First-principles data

Crystal	Space group	Case	Functional	Result
Ga2 Ni2 Sn1	P-3m1	(0001)-plane biaxial strain: -1.5%	HSE03	lowest q = 0 optical phonon frequency ν_opt (minus sign if imaginary) 108.5 cm-1
indium monophosphide (InP)	P-6m2	-	DFT-PBEsol	lowest q = 0 optical phonon frequency ν_opt (minus sign if imaginary) 141.3 cm-1
beta-zirconium monosilicide	-	+2.4% uniaxial strain parallel to [010]	hybrid DFT (HSE06)	lowest q = 0 optical phonon frequency ν_opt (minus sign if imaginary) 158.3 cm-1
ordered In0.6Ga0.4As	R3m	(0001)-plane biaxial strain: -1.5%	SevenNet-l3i5 (machine-learned potential)	lowest q = 0 optical phonon frequency ν_opt (minus sign if imaginary) 33.46 cm-1
Al2 As1 In3 Sb4	R3m	1 GPa	DFT-PBEsol	lowest q = 0 optical phonon frequency ν_opt (minus sign if imaginary) 26.14 cm-1
Al1 As3 Ga3 P1	P3m1	(0001)-plane biaxial strain: +1%	PET-OMat-S+D3(BJ) (machine-learned potential)	lowest q = 0 optical phonon frequency ν_opt (minus sign if imaginary) 47.67 cm-1
Al2 N4 Sc1 Y1	P2/m	-	DFT-PBEsol	lowest q = 0 optical phonon frequency ν_opt (minus sign if imaginary) 120.2 cm-1
Al2 Sc3 Zn1	P4/mmm	(110)-plane biaxial strain: -3%	DFT (r2SCAN)	lowest q = 0 optical phonon frequency ν_opt (minus sign if imaginary) 127.4 cm-1
Hf2 Ir1	I4/mcm	-	PET-MAD-S 1.6 (machine-learned potential)	lowest q = 0 optical phonon frequency ν_opt (minus sign if imaginary) 64.90 cm-1
Nb2Zr2C3	R3m	-	DFT-PBEsol	lowest q = 0 optical phonon frequency ν_opt (minus sign if imaginary) 77.40 cm-1
Sr2SiF8	C2/m	+3% uniaxial strain along [001]	hybrid DFT (HSE06)	lowest q = 0 optical phonon frequency ν_opt (minus sign if imaginary) 79.39 cm-1
Au3 Ni1	P4/mmm	-	hybrid DFT (HSE06)	lowest q = 0 optical phonon frequency ν_opt (minus sign if imaginary) 77.49 cm-1
Hg1 Mg3 Se3 Te1	P3m1	-	SOGGA	lowest q = 0 optical phonon frequency ν_opt (minus sign if imaginary) 21.68 cm-1
Ga1 Mg1 Ru1	Pmmm	(100)-plane biaxial strain: +2.4%	vdW-DF-C09	lowest q = 0 optical phonon frequency ν_opt (minus sign if imaginary) 140.7 cm-1
ordered Zr0.75Ti0.25S2	R-3m	4 GPa	PET-OMAD-S+D3(BJ) (machine-learned potential)	lowest q = 0 optical phonon frequency ν_opt (minus sign if imaginary) 55.99 cm-1
CuGeSb	P213	-	DFT (r2SCAN)	lowest q = 0 optical phonon frequency ν_opt (minus sign if imaginary) 45.44 cm-1
Hg1 Pd5	Cmmm	-	DFT (r2SCAN)	lowest q = 0 optical phonon frequency ν_opt (minus sign if imaginary) 92.63 cm-1
ScNbMoGa	P4mm	+0.5% biaxial strain in the (110) plane	PET-OMat-S (machine-learned potential)	lowest q = 0 optical phonon frequency ν_opt (minus sign if imaginary) 119.9 cm-1
Lu1 N3 W1	Ama2	-	DFT (r2SCAN)	lowest q = 0 optical phonon frequency ν_opt (minus sign if imaginary) 70.90 cm-1; average electronic part of the relative permittivity 7.000; directionally averaged long-wavelength refractive index 2.646
ordered AlP0.2Sb0.8	R3m	-	DFT (r2SCAN)	lowest q = 0 optical phonon frequency ν_opt (minus sign if imaginary) 41.21 cm-1; directionally averaged lattice thermal conductivity κ_L at 300 K 25.34 W m⁻¹ K⁻¹; κ_L perpendicular to c at 300 K 28.41 W m⁻¹ K⁻¹; isotropic average of the lattice thermal conductivity tensor at 300 K in the absence of isotopic disorder 25.92 W m⁻¹ K⁻¹
barium zinc oxide (BaZnO2)	R-3m	3 GPa	DFT-PBEsol	lowest q = 0 optical phonon frequency ν_opt (minus sign if imaginary) 105.4 cm-1
Au2 Sn1 Ti1	P4/mmm	-	DFT (LDA)	lowest q = 0 optical phonon frequency ν_opt (minus sign if imaginary) 56.31 cm-1
As1 Na1 Zn1	P6_3mc	-	DFT-PBEsol	lowest q = 0 optical phonon frequency ν_opt (minus sign if imaginary) 86.57 cm-1
strontium metavanadate (SrV2O6)	C2/m	(010)-plane biaxial strain: +0.8%	DFT-PBEsol	lowest q = 0 optical phonon frequency ν_opt (minus sign if imaginary) 87.38 cm-1; average electronic part of the relative permittivity 4.984; directionally averaged long-wavelength refractive index 2.232
KSnH	P21/m	-	PET-MAD-S 1.6 (machine-learned potential)	lowest q = 0 optical phonon frequency ν_opt (minus sign if imaginary) 73.59 cm-1
Ag1 Al1 Zr1	P-6m2	+1.5% uniaxial strain parallel to [0001]	SOGGA	lowest q = 0 optical phonon frequency ν_opt (minus sign if imaginary) 108.4 cm-1
Pb6 S5 Te1	C2/m	-	DFT-PBEsol	lowest q = 0 optical phonon frequency ν_opt (minus sign if imaginary) 16.50 cm-1
Au2 In1	Cmc2_1	-	DFT-PBEsol	lowest q = 0 optical phonon frequency ν_opt (minus sign if imaginary) 34.78 cm-1
Cd3 Mg2 S3 Te2	R3m	-1.6% uniaxial strain parallel to [11-20]	PET-OMat-S+D3(BJ) (machine-learned potential)	lowest q = 0 optical phonon frequency ν_opt (minus sign if imaginary) 18.42 cm-1
Mo4 Nb3 Ti1	P4/mmm	-	DFT (r2SCAN)	lowest q = 0 optical phonon frequency ν_opt (minus sign if imaginary) 52.40 cm-1
Al1 Cu2 Ga1 Se4	I-4	-	hybrid DFT (HSE06)	lowest q = 0 optical phonon frequency ν_opt (minus sign if imaginary) 63.38 cm-1
ZrNbV4	F-43m	+0.5% uniaxial strain along [111]	DFT-PBEsol	lowest q = 0 optical phonon frequency ν_opt (minus sign if imaginary) 172.0 cm-1